Computed values

[PET-OMat-S (machine-learned potential)] SnPtS4 (P-4m2): transverse sound velocity vt of the polycrystalline aggregate = 2.277 km s⁻¹, elastic-constant Debye temperature TD = 265.2 K
[r2SCAN] ordered Ga0.2In0.6Al0.2N (R3m): transverse sound velocity vt of the polycrystalline aggregate = 3.317 km s⁻¹, elastic-constant Debye temperature TD = 461.8 K
[PBEsol] Cu2MnZrS4 (Fmm2): transverse sound velocity vt of the polycrystalline aggregate = 1.657 km s⁻¹, elastic-constant Debye temperature TD = 208.6 K
[r2SCAN] Mn2CoPt2Ni (P4mm) (remark: not the ground state): transverse sound velocity vt of the polycrystalline aggregate = 2.450 km s⁻¹, elastic-constant Debye temperature TD = 342.0 K
[PBEsol] PtHgF6 (R-3) (remark: doubtful: two programs disagree under PBEsol): transverse sound velocity vt of the polycrystalline aggregate = 1.218 km s⁻¹, elastic-constant Debye temperature TD = 168.1 K
[r2SCAN] MgZn3Hg2S6 (P1): transverse sound velocity vt of the polycrystalline aggregate = 2.188 km s⁻¹, elastic-constant Debye temperature TD = 260.9 K
[GFN1-xTB (tight binding)] Cu3BrI2 (Imm2): transverse sound velocity vt of the polycrystalline aggregate = 1.735 km s⁻¹, elastic-constant Debye temperature TD = 191.6 K
[N12] VCuCd2 (P4/mmm), on the lattice of VCuGa2: transverse sound velocity vt of the polycrystalline aggregate = 2.630 km s⁻¹, elastic-constant Debye temperature TD = 373.0 K
[PBEsol] MnPtFe6 (P-6m2) (remark: doubtful): transverse sound velocity vt of the polycrystalline aggregate = 3.714 km s⁻¹, elastic-constant Debye temperature TD = 554.5 K
[MACE-MPA-0 (machine-learned potential)] FeIr2Al4 (P4_2/mmc): transverse sound velocity vt of the polycrystalline aggregate = 3.325 km s⁻¹, elastic-constant Debye temperature TD = 452.3 K
[LDA] U2PdC2 (I4/mmm): transverse sound velocity vt of the polycrystalline aggregate = 1.780 km s⁻¹, elastic-constant Debye temperature TD = 244.7 K
[PBEsol] ordered Ba0.5Sr0.5PbSe2 (P2/m): transverse sound velocity vt of the polycrystalline aggregate = 1.989 km s⁻¹, elastic-constant Debye temperature TD = 210.8 K
[HSE06] MnCo2Mg3 (P4/mmm), lattice parameters set to MnCo2Tl3 values: transverse sound velocity vt of the polycrystalline aggregate = 2.535 km s⁻¹, elastic-constant Debye temperature TD = 299.6 K
[PET-MAD-S 1.6 (machine-learned potential)] InGeTe2 (Fd-3m): transverse sound velocity vt of the polycrystalline aggregate = 1.927 km s⁻¹, elastic-constant Debye temperature TD = 209.1 K
[PET-OMAD-S (machine-learned potential)] Si4CSn2Ge (P1) (remark: doubtful: it relaxed to a cell whose proportions differ from the given one's by over 8%): transverse sound velocity vt of the polycrystalline aggregate = 2.140 km s⁻¹, elastic-constant Debye temperature TD = 265.9 K
[HSE06] ordered Cs1.5K0.5AgAs (Pm), lattice parameters set to Cs3KAg2P2 values: transverse sound velocity vt of the polycrystalline aggregate = 1.298 km s⁻¹, elastic-constant Debye temperature TD = 133.6 K
[GAM] CrRu2ZnN (P4/mmm): transverse sound velocity vt of the polycrystalline aggregate = 3.663 km s⁻¹, elastic-constant Debye temperature TD = 516.5 K
[WC] TaCoSi (F-43m): transverse sound velocity vt of the polycrystalline aggregate = 3.499 km s⁻¹, elastic-constant Debye temperature TD = 476.2 K
[PBEsol] B19 WIr: transverse sound velocity vt of the polycrystalline aggregate = 3.112 km s⁻¹, elastic-constant Debye temperature TD = 420.3 K
[r2SCAN] Al4GaP5 (I-4): transverse sound velocity vt of the polycrystalline aggregate = 4.438 km s⁻¹, elastic-constant Debye temperature TD = 536.8 K
[EAM (force field)] MgFePd6 (Cmmm): transverse sound velocity vt of the polycrystalline aggregate = 1.897 km s⁻¹, elastic-constant Debye temperature TD = 258.9 K
[PET-MAD-S 1.6 (machine-learned potential)] TaIrGe (P-43m): transverse sound velocity vt of the polycrystalline aggregate = 1.959 km s⁻¹, elastic-constant Debye temperature TD = 245.8 K
[r2SCAN] Hg3AsI3 (Pm): transverse sound velocity vt of the polycrystalline aggregate = 0.873 km s⁻¹, elastic-constant Debye temperature TD = 87.19 K
[PBEsol] TaMn2B (Cmcm): transverse sound velocity vt of the polycrystalline aggregate = 3.985 km s⁻¹, elastic-constant Debye temperature TD = 596.8 K
[PBEsol] AgPdNiGa (Pmmm) (remark: doubtful: it relaxed to a cell whose proportions differ from the given one's by over 8%): transverse sound velocity vt of the polycrystalline aggregate = 2.478 km s⁻¹, elastic-constant Debye temperature TD = 345.0 K
[r2SCAN] Ag2MgSnSTe3 (Cc): transverse sound velocity vt of the polycrystalline aggregate = 1.592 km s⁻¹, elastic-constant Debye temperature TD = 169.9 K
[r2SCAN] MnGa2S2Se2 (P1): transverse sound velocity vt of the polycrystalline aggregate = 2.327 km s⁻¹, elastic-constant Debye temperature TD = 269.0 K
[PET-OMAD-S (machine-learned potential)] MgHfZnCd (Cm): transverse sound velocity vt of the polycrystalline aggregate = 2.206 km s⁻¹, elastic-constant Debye temperature TD = 275.7 K
[MACE-MPA-0 (machine-learned potential)] SrCoNiP2 (C2): transverse sound velocity vt of the polycrystalline aggregate = 2.497 km s⁻¹, elastic-constant Debye temperature TD = 323.2 K
[PBEsol] ordered Ga0.2Al0.8P0.4As0.6 (I-4m2): transverse sound velocity vt of the polycrystalline aggregate = 3.482 km s⁻¹, elastic-constant Debye temperature TD = 412.5 K
[r2SCAN] TaCo (Immm): transverse sound velocity vt of the polycrystalline aggregate = 2.484 km s⁻¹, elastic-constant Debye temperature TD = 343.4 K
[MACE-MPA-0 (machine-learned potential)] Ta4W3Ru (C2/m): transverse sound velocity vt of the polycrystalline aggregate = 2.618 km s⁻¹, elastic-constant Debye temperature TD = 340.9 K